WFe5Al4 (P4/mmm, no. 123); BEEF-vdW (remark: doubtful: it includes the strain energy of another functional's geometry); E_f: -0.25 eV atom⁻¹
HfZr2CN2 (I4/mmm, no. 139), silicon-for-carbon substitution, 1 in 5; MACE-MPA-0 (machine-learned potential); energy of substitution: 3.51 eV
Ba3Ga5 (P63/mmc, no. 194), neutral gallium vacancy (4-fold site), 32-atom cell, Ga-rich; MACE-MPA-0 (machine-learned potential); defect formation enthalpy ΔH_f: 1.17 eV
RuRh3 (P4/mmm, no. 123); PBEsol; N(E) within ~0.2 eV of E_F: 1.170 states/eV per atom; ⟨v_F⟩: 4.991 10⁵ m/s
CdZnGeO4 (Cmcm, no. 63); HSE06; computed widest band gap in the vicinity of the Fermi level: 3.078 eV; computed gap between the highest occupied and lowest unoccupied levels: 3.078 eV
AgAlO2 (P63/mmc), Mo substituting for Ag, 1 in 8; PBEsol (remark: doubtful: the moment doesn't fit the electron count, so bands are partly filled on this k-mesh); cell spin magnetic moment: 4.04 μ_B; maximum site-projected spin moment: 2.062 μ_B
ScRh4 (I4/m, no. 87), (110)-oriented surface, 4.3 Å film; r²SCAN; E_vac − E_F: 4.47 eV
TaV5C6 (C2/m), (010) surface, 4.4 Å film; MS1; N(E) within ~0.2 eV of E_F: 0.629 states/eV per atom
LaRh6In5 (Cmmm, no. 65); r²SCAN; a: 4.542 Å; cell length b: 13.67 Å; unit-cell parameter c: 6.755 Å; density: 10.54 g/cm3; mean NN distance: 2.769 Å; smallest interatomic separation: 2.750 Å
Zr2CuZn6 (P-3m1, no. 164); BEEF-vdW; N(E) within ~0.2 eV of E_F: 0.567 states/eV per atom
Sr4Ca2SSe3Te2 (C2/m, no. 12); r²SCAN; E_f: -2.19 eV atom⁻¹
CsLiTeBr4Cl2 (C2, no. 5); BLYP+D3(BJ); computed energy band gap: 2.35 eV
ordered In0.6Al0.4P0.8As0.2 (Imm2, no. 44), (010)-oriented surface, 4.1 Å film; HSE06; VBM depth below vacuum: 5.66 eV
MgCoCuO3 (Pmn21); r²SCAN; cell volume per atom: 9.6 Å³/atom
In3Al3N4As2 (Cm); HSEsol; N(E) within ~0.4 eV of E_F: 0.055 states/eV per atom
SnGe2 (Cmcm), (110) surface, 8.2 Å film, hydrogen-capped; HSE06; computed energy band gap: 1.58 eV